Computed values

AlB2-type CrB2(0001) (terminated by a half layer of Cr over 2 B) was studied in r2SCAN meta-GGA, where its tensile surface stress averaged over directions equals -0.6 N/m.